{"formula": "CuO", "sg": "P4_2/mmc", "case": "(001) biaxial strain, ε∥ = -4.5%, ε⊥ = 0", "xc": "DFT (PBE)", "remark": "doubtful", "elastic strain energy [meV/atom]": 50.23, "average of the two in-plane principal stresses (tension taken as positive) [GPa]": -15.62}
{"formula": "W2TiMoSe8", "sg": "Pmm2", "xc": "DFT-LDA", "calculated energy gap [eV]": 0.0}
{"formula": "NiTiCl6", "sg": "R3", "case": "-3% biaxial strain in the (0001) plane", "xc": "rev-vdW-DF2", "magnetic moment per atom [Bohr magnetons per atom]": 0.2}
{"formula": "VWS2Se2", "case": "isolated sheet", "xc": "r2SCAN meta-GGA", "remark": "doubtful", "electron work function [eV]": 5.9}
{"formula": "TiNbSi4", "sg": "F222", "case": "+0.5% (100) biaxial strain", "xc": "MACE-MPA-0 (machine-learned potential)", "volume per atom [Å^3/atom]": 15}
{"formula": "Pb3GeSn2", "sg": "P3m1", "case": "under 2 GPa", "xc": "r2SCAN meta-GGA", "volume per atom [Å^3/atom]": 35}
{"formula": "NaAuF4", "sg": "I4/mcm", "case": "+2% biaxial strain in the (110) plane", "xc": "DFT (PBEsol)", "remark": "doubtful", "electron effective mass [m_e]": 2.65}
{"formula": "LaScHf2O7", "sg": "Immm", "case": "ordered C2 structure with 67% unlike-atom pairs", "xc": "DFT (PBEsol)", "remark": "doubtful: the cells may differ in a second way, such as a distortion that only some of them made, so their differences needn't come from the stated change", "electron effective mass [m_e]": 6.09}